Computed values

## the reaction SiCl2* → SiCl* + Cl* on Si-terminated Mo3Si(110) precovered with 14.8 F per nm², 1.35 nm² cell
harmonic transition-state theory on rev-vdW-DF2 results
remark: this method missed its lab check on clean surfaces' barriers; the surface itself rearranges; the layer rearranges into a higher form than its reference, and a lower one may exist; the layer has a lower arrangement that the search missed; the barrier may be too high, as the path starts above the reactants' lowest state; counts from the reactant's rearranged layer; the top may be too high, as its layer is in a higher form than the reactant's; may include a further rebuilding of the surface; only an estimate, as no saddle converged
300 °C reverse rate constant per site at unit coverages, log10(k/s⁻¹): 2.8

## Al substituting for Mo at the coincidence interface of tetragonal MoSi2(110) with bcc Ta(110), one solute atom per 1.06 nm², matched at 3:7 surface cells, rotated by 24.7°, Ta strained by 1.4% and -3.1%
r2SCAN results
remark: not checked against measurements; an idealized interface, with no sites tried inside the Ta; the conductor would break within itself first
surface segregation energy of the solute from a substitutional site in bulk MoSi2 to the Ta fracture surface, negative when segregation is favorable: -2.36 eV

## the aqueous cleavage of the Zr-O bond of Zr(OH)F2-OZr(OH)3 (a cluster model of ZrO2) by HF with H3O⁺, 3 further explicit waters, etchant at 1 mol/L, its parts already together, a path on which the metal first binds the new group
ωB97M-V/SMD//B3LYP-D4 results
remark: this method missed its lab check; the metal has fewer neighbors than in many solids, so may react far more easily than its film; the metal may hold too few waters; ωB97M-V's barriers on metals are below measured ones; forms with a further bridge, which can be much lower, were left out
gas-phase electronic contribution to ΔG‡ at 25 °C: 142.0 kJ/mol
continuum solvation term of the activation Gibbs energy ΔG‡ at 25 °C: -90.6 kJ/mol
contribution of the zero-point energy change to the free energy of activation at 25 °C: -0.8 kJ/mol
ΔH_therm contribution to ΔG‡(25 °C): -2.1 kJ/mol
contribution of the entropy of activation to ΔG‡ at 25 °C (−TΔS‡): 6.4 kJ/mol

## AlN(10-10) surface with each top-layer Al capped by one OH and each top-layer N by one H, band of the bend of OH bonded to Al (mixed with the Al-O stretch of OH bonded to Al; the higher in wavenumber of 2 such; one mode per cell) at the reacting site after the step O-H* + MoO2Cl2 → O-MoO2Cl* + HCl, 0.9 nm² surface cell
rev-vdW-DF2 results
remark: the product may have lower forms
harmonic frequency: 800 cm⁻¹

## AbA–BcB–CaC–BcB–AbA–BcB-stacked 6-layer WSe2 slab, registry given bottom first, anions in caps
HSE06-D3(BJ) on r2SCAN+rVV10 geometries results
remark: not checked against measurements
dipole potential step (upper vacuum relative to lower vacuum): -46.2 mV
vertical 2D polarization (up is positive): -0.409 pC/m

## amorphous SiO2 with 4.1 F per nm², surface O atom (bonded to 2 Si, and to Hf of the adsorbate; 0.5 Å below the adsorbate-free surface's top heavy atom) beside intact adsorbed Hf(NEtMe)4, coverage 0.69 per nm²
PBEsol ΔSCF on r2SCAN+rVV10 geometries results
remark: its lab check passed, but had no case like this; one small patch, and a learned potential made the glass; the surface is metastable, as it has a lower form
BE(O 1s) relative to E_vac of the surface prior to adsorption (single-line experimental calibration): 538.07 eV
O 1s binding energy shift relative to the substrate peak: -0.70 eV

## metal-ferroelectric-metal stack of (001)-oriented Pca2_1 Hf0.5Zr0.5O2 and Si-terminated CoSi2(001) at zero bias, 8 cation planes thick, ordered alloy, fluorite-type CoSi2 strained to fit the film, abrupt single-domain model, polarization counted from cubic fluorite, with 1/2 H added for each outermost cation at its top interface, polarized toward the top interface
r2SCAN+rVV10 results
remark: not checked against measurements; the electrode is strained by up to 5.1%; includes any change in the interface's reconstruction
change in total energy upon H addition to the stoichiometric interface, vs. H2 at 0 K, uncorrected: 0.38 eV per H added

## alpha-quartz germanium dioxide (P3_121, #152), complex formed by substitutional Hf on the Ge site and the Ge vacancy, most stable configuration of each charge state
DD-r2SCAN results
remark: the supercell may bias an open shell's anisotropy; depends on the cell's size; not checked against measurements
dΔE_f/dε for (001) in-plane biaxial strain (positive in tension), q = -1, ε_F = 0 at the VBM: -44 meV/%
dE_f/dε for uniaxial stress ∥ [100] (ε > 0 in tension, q = -1, E_F = E_VBM, min. over orientations): -113 meV/%
formation energy change per unit tensile strain under [100] uniaxial stress, highest value over orientations, q = -1, E_F at the valence band maximum: 87 meV/%